Computed values

rev-vdW-DF2 predicts that NiCl adsorbed on Ni-terminated δ-Ni2Si(100) (axes b < a < c) precovered with 15.3 Si per nm² (1.05 nm² cell) (remark: a bond is so stretched that an adsorbate may be little more than its pieces) has a nearest surface Si distance from adsorbate Ni of 2.31 angstrom, a minimum Ni(ads)-Ni(surf) bond distance of 2.57 angstrom and a nearest surface Si distance from adsorbate Cl of 2.19 angstrom.